First-principles data

RbLiWO4 (space group I-4)
functional: r2SCAN+D3(BJ)-ATM
V/N: 18.3 Å³/atom

InScAl3N5 (space group R3m), -1.2% uniaxial strain along [0001]
functional: HSE12
V/N: 12.0 Å³/atom